LuBi2O4Br (P4/mmm), wavelength: 589; HSE06; real part of the complex refractive index at 589 nm from HSE06 bands: 2.32; birefringence at 589 nm from the HSE06 band structure: 0.075